Simulation summary

Cu2 Pt3 (space group R-3m, No. 166), at 4 GPa by PBEsol -> lowest zone-center optical phonon frequency (negative if imaginary) 48.34 cm-1
Ba1 Sb1 Si1 (space group P-6m2, No. 187) by HSE06 -> theoretical E_gap 0.00 eV
NiCu (space group Pm-3m), on the lattice of PdCu by OFR2 -> total magnetic moment per atom 0.11 μB/atom
C1 Hf3 N2 (space group P-62m, No. 189) by HSE06 -> theoretical E_gap 0.00 eV